- cubic Y2O3 (Ia-3), Al on Y's site next to a vacancy of O, charge -1, spin 1/2, on the Y site with 6 O at a mean 2.28 Å, about C1 symmetry, nucleus: Y with 5 O at 2.15 to 2.37 Å, 3.62 Å from the atom with the most spin: DD-PBE0 on HSE06 geometries (remark: hardly checked against measurements for such a metal; the orbital term is left out, and may be large; the isotropic part lacks core polarization) isotropic ⁸⁹Y hyperfine coupling a -26.3 MHz, axial ⁸⁹Y hyperfine coupling b (A∥ = a + 2b) -3.02 MHz